Calculated properties

Crystal  Space group  Theory  Magnetic moment per atom [μB/atom]
hexagonal TaW3C4  P-6m2  r2SCAN  0.00